Calculated properties

A neutral Sb atom on Si's site in Br-covered Si(001)-2×1 (2.36 nm² cell) was studied in HSE06-D3(BJ)//r2SCAN+rVV10 (remark: r2SCAN+rVV10 missed its lab check; its electronic state is in doubt), where its segregation energy from the ninth atomic layer to the top atomic layer (negative if favourable) equals 0.04 eV, its segregation energy from the ninth atomic layer to the second atomic layer (negative if favourable) equals -0.04 eV, its segregation energy from the ninth atomic layer to the third atomic layer (between the dimer rows) (negative if favourable) equals -0.02 eV, its segregation energy from the ninth atomic layer to the third atomic layer (under a dimer row) (negative if favourable) equals 0.07 eV, its segregation energy from the ninth atomic layer to the fourth atomic layer (between the dimer rows) (negative if favourable) equals -0.08 eV and its segregation energy from the ninth atomic layer to the fourth atomic layer (under a dimer row) (negative if favourable) equals 0.10 eV. The band of the W-F stretch of F bonded to W (the higher in wavenumber of 2 such; one mode per cell) at the reacting site before the step O-H* + O-WF5* → (O)2WF4* + HF (earlier: WF6 binds at O-H and loses F as HF) on amorphous InGaZnO4 with 6.9 OH per nm² (1.2 nm² cell) was studied in rev-vdW-DF2 (remark: such values missed their lab check in r2SCAN+rVV10; one small patch, and a learned potential made the glass), where its harmonic wavenumber equals 649 cm-1. Within PBEsol ΔSCF on r2SCAN geometries, Ba on Hf's site next to Ba on Hf's site in monoclinic HfO2 (space group P21/c) (charge 0, on the O site with 3 Hf at 2.04 to 2.14 Å, atom: Hf with 8 O at 2.03 to 2.64 Å, 2.6 Å from the defect) (remark: such values missed their lab check, which had only other elements; the frozen core may make Hf's shifts 10 to 20% too large) is found to have a core-level Hf 4f binding-energy shift (relative to the perfect crystal) of -0.08 eV. the reaction Ru(C6H6)(chd)* → Ru(chd)* + C6H6* on Al/Ru-terminated RuAl(110) (chd: 1,3-cyclohexadiene) was studied in optB88-vdW//rev-vdW-DF2 (remark: this method puts whole depositions too far uphill), where its reaction energy (each species adsorbed separately) equals -2.08 eV. an unsupported 6-cation-layer HfO<sub>2</sub> (101) slab cleaved from the tetragonal P42/nmc phase (indexed on a 3.6 × 3.6 × 5.2 Å cell, with 2 H2O taken up on each face, doped with 2 La for Hf and 1 O vacancy per 45 Å² cell, dopants in the outermost cation layer at the face with the lower vacuum level before doping) was studied in r2SCAN on r2SCAN+rVV10 geometries (remark: the same calculation in r2SCAN+rVV10 missed its lab check; includes the doped film's leaving its phase; includes a lasting rearrangement of the host; the doped film is only metastable with the dopants in the middle), where its segregation energy from the film's middle (negative if favorable) equals -0.653 eV per La. the dissociation step *CH<sub>3</sub>C → *CH<sub>3</sub> + *C on the (100) facet of Rh was studied in optB88-vdW//rev-vdW-DF2 (remark: not checked against measurements), where its reaction energy (each species adsorbed separately) equals 0.21 eV. Cl on O's site next to a vacancy of O in HfSiO4 (space group I41/amd) (in the lowest form on its migration path) was studied in DD-r2SCAN (remark: not checked against measurements), where its lowest principal value of the elastic dipole (positive if it expands the crystal) (charge +1, Fermi level at the valence band top) equals -2.8 eV, its middle principal value of the elastic dipole (positive if it expands the crystal) (charge +1, Fermi level at the valence band top) equals 5.5 eV and its highest principal value of the elastic dipole (positive if it expands the crystal) (charge +1, Fermi level at the valence band top) equals 24.1 eV. Within r2SCAN meta-GGA, the recoil ejection of AlH from the surface of initially bare Al(111), then modified (added H: 14.5 per nm²) (kick along the outward normal to the group AlH as a whole, which has 3 Al-H bonds to the surface and whose Al lies 1.58 Å below the highest atom, 0.83 nm² cell at 0 K) is found to have a mean length of its Al-H bonds to the surface (before the kick) of 1.65 Å, a Al-H bond length within the group (before the kick) of 1.58 Å, a total Bader charge of the group (before the kick) of 1.49 e, a Bader charge of the kicked Al (before the kick) of 2.18 e and a mean Bader charge of the H bonded to it (before the kick) of -0.80 e. Within binary-encounter-Bethe (BEB) theory on G0W0 levels//ωB97X-D3(BJ), gaseous Li(allyl) (name: (allyl)lithium) (remark: not checked against measurements) is found to have a total electron-impact ionization cross section at 50 eV of 10.9 Å², a total electron-impact ionization cross section at 70 eV of 11.1 Å², a total electron-impact ionization cross section at 100 eV of 10.4 Å², a total electron-impact ionization cross section at 200 eV of 7.94 Å², a total electron-impact ionization cross section at 500 eV of 4.52 Å² and a total electron-impact ionization cross section at 1000 eV of 2.71 Å². The band of the umbrella of CH3 bonded to N (2 modes per cell) at the reacting site before the step NMe2* → MeN=CH2* + H* (earlier: NMe2 is adsorbed alone) on pristine Mo(110) slab (1.1 nm² cell) was studied in r2SCAN+rVV10 (remark: such values missed their lab check in r2SCAN+rVV10), where its harmonic wavenumber (intensity-weighted mean) equals 1445 cm-1 and its harmonic wavenumber with D in place of H equals 1112 cm-1. Within r2SCAN meta-GGA, an O atom (bonded to 2 Ga and 2 Zn; 3.38 Å from the defect) at interstitial H (charge -1; as a hydroxyl; nearest metals Ga at 2.4 Å, Ga at 2.5 Å, Zn at 2.8 Å, Ga at 2.9 Å and Ga at 3.0 Å) in amorphous gallium-zinc oxide (5:1 Ga:Zn) (remark: not checked against measurements; a learned potential made the glass; metals trap two of the electrons; includes a lasting rearrangement of the glass; without the cell's charged background, about 0.2 eV higher per unit of positive charge; with the core hole its sign may differ) is found to have an initial-state O 1s binding-energy shift (relative to its element's mean in the defect-free film) of 0.33 eV and an initial-state O 1s binding-energy shift (relative to the same atom without the defect) of 0.22 eV. COOH_ads on iridium (100) was studied in rev-vdW-DF2 (remark: this method missed its lab check), where its formation energy (against H2O(g), CH4(g) and H2(g)) equals 0.81 eV. Within HSE06 on r2SCAN geometries, an O atom (bonded to 2 In and 1 Ga; 3.51 Å from the defect) at an O vacancy with one H 2.3 Å away (charge -1; as H on metal; the missing O was bonded to 1 In and 2 Ga; the metals nearest to the vacant site are Ga at 1.7 Å, In at 1.7 Å, Ga at 2.2 Å, Zn at 3.2 Å and In at 3.2 Å) in non-crystalline In–Ga–Zn oxide with [In]:[Ga]:[Zn] = 2:1:1 (remark: such values missed their lab check; a learned potential made the glass; it may ionize in a larger cell; metals trap two of the electrons, and in HSE06 such forms are almost never as stable as charge +1) is found to have a quadrupole coupling C_Q of ¹⁷O of 5.53 MHz. Within HSE06 hybrid DFT, the S<sub>Si</sub>–Pt<sub>Si</sub> center in diamond cubic silicon (charge 0, spin 1, about C3v symmetry, nucleus: S with 3 Si at 2.32 Å and 1 Pt at 2.42 Å, part of the defect, 2.42 Å from the atom with the most spin) (remark: the ground state is unsure; sensitive to the k-mesh) is found to have a quadrupole coupling eQVzz/h of ³³S of 16.5 MHz, a field-gradient asymmetry η of 0.00, a net spin on the atom (in its Voronoi cell) of 0.047 electrons, a net s spin on the atom (in its PAW sphere) of -0.002 electrons, a net p spin on the atom (in its PAW sphere) of -0.010 electrons and a net d spin on the atom (in its PAW sphere) of 0.012 electrons. SiHCl2 adsorbed on Si-terminated CoSi2(111) precovered with 3.4 (EtCp) per nm² (1.49 nm² cell) was studied in RPBE//rev-vdW-DF2 (remark: the same calculation in rev-vdW-DF2 missed its lab check on clean surfaces; the layer has a lower arrangement that the search missed; the clean surface's cell may differ in width), where its change in adsorption energy from the clean surface (positive if weaker) equals 0.78 eV. SiH<sub>3</sub>Cl* → SiH<sub>3</sub>* + Cl* on Co/Si-terminated CoSi(100) with 1.9 EtCp/nm² preadsorbed (1.56 nm² cell) was studied in r2SCAN+rVV10//rev-vdW-DF2 (remark: the same calculation in rev-vdW-DF2 missed its lab check on clean surfaces' barriers; it may split as it lands; the slab's lower magnetic state isn't used), where its activation barrier from the adsorbed reactant equals 0.37 eV. An O atom (bonded to 1 In, 1 Ga and 1 Zn; 2.68 Å from the defect) at an O vacancy holding one H (charge +1; as H on metal; the missing O was bonded to 1 In, 1 Ga and 2 Zn; nearest metals Zn at 1.9 Å, Zn at 1.9 Å, In at 2.2 Å, Ga at 2.5 Å and Ga at 3.6 Å) in non-crystalline In–Ga–Zn oxide with [In]:[Ga]:[Zn] = 1:4:1 was studied in r2SCAN meta-GGA (remark: such values missed their lab check; a learned potential made the glass), where its quadrupole coupling C_Q of ¹⁷O equals 4.28 MHz and its field-gradient asymmetry η equals 0.74. gaseous (CF3)2CO (name: hexafluoroacetone) was studied in G0W0@ωB97X-D3(BJ)//ωB97X-D3(BJ) (remark: not checked against measurements), where its binding energy of occupied level 10 (counted from the highest, with levels of like energy grouped) equals 21.2 eV, its binding energy of occupied level 11 (counted from the highest, with levels of like energy grouped) equals 21.6 eV, its binding energy of occupied level 12 (counted from the highest, with levels of like energy grouped) equals 22.9 eV, its binding energy of occupied level 13 (counted from the highest, with levels of like energy grouped) equals 24.8 eV, its binding energy of occupied level 14 (counted from the highest, with levels of like energy grouped) equals 26.2 eV and its binding energy of occupied level 15 (counted from the highest, with levels of like energy grouped) equals 34.9 eV. Within RPBE//r2SCAN+rVV10, the etch step (*Ge)2(*GeBr)GeBr + Cl(g) → (*Ge)2GeBrCl + *GeBr• (Cl• breaking the Ge-Ge dimer bond) on Ge(100)-(2×1) surface with every surface dimer terminated by one Br per atom (1.28 nm² cell) (remark: r2SCAN+rVV10 missed its lab check on barriers; a barrierless path may exist; semilocal DFT tends to lower or remove radicals' barriers) is found to have a reverse barrier of -0.02 eV. A C atom (bonded to 3 H and C; one of 3 alike) of intact adsorbed Sc(MeCp)3 on (101)-oriented α-cristobalite SiO<sub>2</sub> with a single-silanol surface concentration of 4.9 × 10¹⁴ cm⁻² (coverage 0.61 per nm²) was studied in r2SCAN ΔSCF on r2SCAN+rVV10 geometries (remark: its lab check passed, but had no case like this; partly dissociated, with a bond stretched by over 18%), where its core-level C 1s binding energy (from the vacuum level of the adsorbate-free surface, calibrated to one measured line) equals 290.09 eV. Within r2SCAN+rVV10 on r2SCAN geometries, cleavage on the (100) plane of NiSi2 (space group Fm-3m) (fluorite-type structure, with a stepped cut in a cell of 5.38 × 5.38 Å) (remark: not checked against measurements) is found to have a relaxed work of separation (both faces together, for the lowest structure found in r2SCAN) of 3.47 J/m². the transition state of the gas-phase ligand exchange Pt(CH3)3Cp + AlCl3 → Pt(CH3)3Cl + AlCpCl2 (singlet path, step 1 of 2) was studied in ωB97X-D3(BJ), where its magnitude of the imaginary frequency equals 78 cm-1 and its total Hirshfeld charge on the first reactant's atoms equals 0.37 e. Within transition-state theory with Eckart tunneling on PW6B95-D3(BJ)//ωB97X-D3(BJ), the gas-phase oxidative addition MoHCp(CO)2 + SiH2Cl2 → MoH(SiH2Cl)CpCl(CO)2 (remark: the same calculation in ωB97M-V missed its lab check on rates; overstated, as the saddle lies below the reactants; may be far slower at low pressure) is found to have a log10 of the rate constant in cm³ molecule⁻¹ s⁻¹ (100 °C, high-pressure limit) of -9.6, a log10 of the rate constant in cm³ molecule⁻¹ s⁻¹ (200 °C, high-pressure limit) of -10.2, a log10 of the rate constant in cm³ molecule⁻¹ s⁻¹ (300 °C, high-pressure limit) of -11.1 and a log10 of the rate constant in cm³ molecule⁻¹ s⁻¹ (400 °C, high-pressure limit) of -11.8. A V<sub>Zn</sub> center in zinc blende ZnS (space group #216) (net spin 1 μB at charge -1 and 0 μB at charge -2) was studied in r2SCAN meta-GGA (remark: one charge is never the lowest (negative U); less sure for a partly filled level; this method missed its lab check), where its transition level above valence band (-1/-2) equals 0.60 eV and its transition level below conduction band (-1/-2) equals 2.10 eV.